compound & space group & case & functional & remark & result \\
\hline
silicon carbide & P63mc & substitutional Ta on the Si site at the Si-core 90° Shockley partial in the basal plane, 4H polytype, Burgers vector 1/3⟨1-100⟩, line along ⟨11-20⟩, glide plane (0001), core structure: glide set, with the single-period reconstruction, one defect per 12.3 Å of line & DFT (r2SCAN) & not checked against measurements & transition level above the bulk valence band (+1/0, at the core) 1.60 eV; transition level above the bulk valence band (0/-1, at the core) 1.82 eV; transition level above the bulk valence band (+1/0, in the bulk) 2.18 eV \\
amorphous HfO2 on monolayer MoS2 & - & O dangling bond (backed by three Hf) (charge -1; 1.5 Å into the amorphous HfO2 from the interface; nearest its centre are O at 0.0 Å, Hf at 2.1 Å and Hf at 2.2 Å) in a stack & PBEsol on HSE06+D3(BJ) geometries & atoms' shifts narrowly missed their lab check; one small model of the interface & initial-state O 1s binding-energy shift caused by the defect (one atom 0.0 Å from the defect's centre) -1.48 eV; initial-state Hf 4f binding-energy shift caused by the defect (one atom 2.1 Å from the defect's centre) -0.34 eV; initial-state Hf 4f binding-energy shift caused by the defect (one atom 2.2 Å from the defect's centre, the lower in value of 2 sorts there) -0.33 eV; initial-state Hf 4f binding-energy shift caused by the defect (one atom 2.2 Å from the defect's centre, the higher in value of 2 sorts there) -0.25 eV; initial-state O 1s binding-energy shift caused by the defect (one atom 2.4 Å from the defect's centre) -0.20 eV; initial-state O 1s binding-energy shift caused by the defect (one atom 2.6 Å from the defect's centre, the lower in value of 2 sorts there) -0.38 eV \\
Al-site-doped AlSb (F-43m) with 5.4×10²⁰ Be atoms per cm³ (3.12% of that sublattice) & - & ordered neutral dopants, r2SCAN+rVV10 lattice parameters of the pristine host, spin-orbit coupling neglected & TASK on r2SCAN geometries & the same calculation in HSE06 missed its lab check & optical effective mass (undoped host with as many holes in rigid bands) 0.409 m_e; unscreened plasma energy (undoped host with as many holes in rigid bands) 1.34 eV \\
Ti(OiPr)4 adsorbed on hydroxylated wurtzite ZnO(0001), with 5.6 bridging OH per nm² & - & adsorbed without dissociation, 0.69/nm² & HSE06-D3//r2SCAN+rVV10 & not checked against measurements; partly dissociated, with a bond stretched by over 18%; the slab has an unscreened polarization field; a bond of the surface opens & adsorption energy (negative if bound) -2.79 eV \\
clean InP(110) & - & etch step PF3(g) → F (on 1 In) + PF2 (on 1 P) (PF3 breaking its P-F bond), 1.47 nm² surface cell & rev-vdW-DF2//r2SCAN+rVV10 & not checked against measurements & adsorption energy before reaction (negative if bound) -0.31 eV; reaction energy (from the separated reactants to the product) -0.16 eV \\
bare GaN(10-10) & - & C atom (bonded to O, and to N and Ga of the surface) of intact adsorbed CO, coverage 1.01 per nm² & r2SCAN ΔSCF on r2SCAN+rVV10 geometries & not checked against measurements & core-level C 1s binding-energy shift (relative to C bonded to O in gaseous CO) -4.83 eV; initial-state part of the C 1s shift (relative to C bonded to O in gaseous CO) 0.12 eV; final-state (screening) part of the C 1s shift (relative to C bonded to O in gaseous CO) -4.95 eV \\
interstitial O near the interface of SiO2 on 4H-SiC(1-100) & - & 1.8 Å into the 4H-SiC from interface 2, bonded to 1 C + 1 Si at charge +2, bonded to 3 Si at charge -2 & hybrid DFT (HSE06) & one site in one model; one charge is only metastable; includes a wider rearrangement of the stack; the defect moves or rebonds away from this site; this method missed its lab check; includes rebonding & vertical level above valence band of 4H-SiC (charge +1 to 0) 2.38 eV; relaxation energy after the vertical transition (charge +1 to 0) 2.89 eV; mass-weighted displacement ΔQ between the charge states (+1/0) 8.7 amu^½ Å \\
H-covered Si(001)-2×1 & - & band of the bend of GeH bonded to B, Ge and two Si (mixed with the Ge-B stretch of BH2 bonded to two Ge; 2 modes per cell) at the reacting site after the step BH3(g) + H* → BH2* + H2(g) (at a surface Ge atom next to Ge), 2.4 nm² cell & r2SCAN+rVV10 & the product may have lower forms & harmonic wavenumber (intensity-weighted mean) 547 cm-1; harmonic wavenumber with D in place of H 394 cm-1 \\
La_Si in an amorphous HfO2/amorphous SiO2 stack between TiN(001) electrodes with 1.7 excess O per nm² & - & 9.6 Å from the electrode's outer plane at interface 2 (with the amorphous SiO2) and 1.2 Å from the boundary between the oxides, in the amorphous SiO2, at a site bonded to 4 O, 8.6×10¹³ per cm² & hybrid DFT (HSE06) & one site in one model; the defect moves or rebonds away from this site; includes a wider rearrangement of the stack; a lone defect's would differ; a hybrid's energy for a metal is a doubtful reference; not checked against measurements & formation energy at the electrode's Fermi level (against double hcp La and Si) -2.64 eV \\
bare AlN(10-10) & - & surface Al atom (bonded to 3 N, and to Cl of the adsorbate; 0.1 Å below the adsorbate-free surface's top heavy atom) beside reacted SiHCl3 (split into Cl2HSi (on Al and N) and Cl (on Al)), coverage 1.08 per nm² & HSE06 ΔSCF on r2SCAN+rVV10 geometries & its lab check passed, but had no case like this; other products may be lower & core-level Al 2p3/2 binding-energy shift (relative to the substrate's own line) 0.51 eV \\
Zn3MgSe4 & P-43m & Sb replacing Mg (SbMg), ordered alloy, at the chemical-potential limit that minimizes the defect formation energy, μ_Sb = 0 eV and μ_Mg = -2.46 eV referenced to the elements & r2SCAN with HSE06 band edges & the defect may not keep this charge in a larger cell; not checked against measurements & formation energy with Fermi level at valence band top (charge -2) 7.77 eV; formation energy with Fermi level at valence band top (charge -3) 10.87 eV \\
amorphous mixed oxide of indium, gallium and zinc in the atomic proportions 3:2:1 & - & Ga atom (bonded to 4 O; 2.47 Å from the defect) at interstitial H (charge +1; as a hydroxyl; nearest metals Ga at 2.5 Å, In at 2.7 Å, Zn at 2.8 Å, Ga at 3.1 Å and In at 3.1 Å) & DFT (r2SCAN) & not checked against measurements; a learned potential made the glass; includes a lasting rearrangement of the glass; without the cell's charged background, about 0.2 eV higher per unit of positive charge; with the core hole its sign may differ & initial-state Ga 1s binding-energy shift (relative to its element's mean in the defect-free film) 0.55 eV; initial-state Ga 1s binding-energy shift (relative to the same atom without the defect) 0.30 eV \\